Calculated properties

crystal, symmetry, case, theory, remark, theoretical E_gap [eV]
ordered HgGeP1.5Sb0.5, C2, fixed Hg2Ge2P3As cell, hybrid DFT (HSE06), -, 0.6
Nd3PbN, Pm-3m, -, HISS, -, 0.0
PbSWO6, P3, fixed BaSWO6 cell, DFT (r2SCAN), doubtful, 3.0
Zn2SnTe3Se, Cm, -, DFT (PBEsol), -, 0.0
Cl3F, Cmc21, -, rVV10, -, 1.9
Au3Sn6Bi2Sb, C2/m, -, WC, -, 0.0
ordered Ac2Se1.5S0.5Te, Cm, uniaxial strain ∥ [010]: +0.5%, hybrid DFT (HSE06), -, 2.7
Cs2ThBr6, P-3m1, -, DFT (r2SCAN), -, 4.4
GaAlNP, Pmc21, -, CAM-B3LYP, -, 3.8
PtS2Cl2, C2/m, uniaxial strain ∥ [010]: +2.4%, HSE06+D3, -, 1.1
HfIrRhNi, Pmmm, -, HSEsol, -, 0.0
TaNbAu3, Cmcm, -, HISS, -, 0.0
Ba2MgO2I2, I4/mmm, -, hybrid DFT (HSE06), -, 4.7
Ca2BiSb2, Immm, -, PBEsol+SOC, -, 0.0
ordered Rb0.5Li0.5Br, Immm, under 4.5 GPa, DFT (r2SCAN), -, 5.1
NaLiCdO2, C2/m, -, evGW0@r2SCAN, -, 2.8
CsBaCO3F, P-6m2, -, hybrid DFT (HSE06), -, 5.9
ordered InAs0.5P0.25Sb0.25, I-4, -1% (001) biaxial strain, hybrid DFT (HSE06), -, 0.5
Pb2AlTaO6, Fm-3m, -, hybrid DFT (HSE06), -, 3.8
two-layer pseudowollastonite (CaSiO3), C2/c, -1.2% uniaxial strain along [001], M06-SX, -, 6.8
Zn2SnGeP4, I-4, -, AM05, -, 1.1
ordered Cs0.75K0.25AgO, P1, -, GW (G0W0@r2SCAN), -, 2.8
Zr5MoN6, P-3m1, -, PBEsol+DMFT, -, 0.0
ordered Ta5Si0.5Ge0.5, C2/m, -, MS1, -, 0.0